DFT results

When Ga-site-doped InGaZnO4 (R3m, Si/(Si + Ga) = 6.25 at.%, N_Si = 7.7×10²⁰ cm⁻³) (crystalline, Ga and Zn in distinct layers, ordered neutral dopants, lattice constants fixed at pristine r2SCAN values, SOC neglected) is calculated with r²SCAN (remark: not checked against measurements), the shift of the valence band edge on doping (aligned at the host's cores) is -0.038 eV, the spectral weight kept by the valence band edge is 96 %, the share of the valence band edge on Si is 0.0 %, the shift of the conduction band edge on doping (aligned at the host's cores) is -0.039 eV, the spectral weight kept by the conduction band edge is 99 % and the share of the conduction band edge on Si is 0.7 %.
When interstitial H at the coincidence interface of C54 TiSi2(001) with Ta-terminated WC-type TaN(0001) (one solute in every 1.38 nm², 7:19 surface cells coincident, 4.2° twist, TaN lattice strained by -1.2% and -1.8%, axes ordered from a (shortest) to c (longest)) is calculated with r²SCAN (remark: not checked against measurements; an idealized interface, with no sites tried inside the TaN; the host has moments that may be an artifact; the conductor would break within itself first), the free-surface segregation energy from an interstitial site in bulk TiSi2 (negative if bound) (solute on the TiSi2 fracture surface) is -0.79 eV.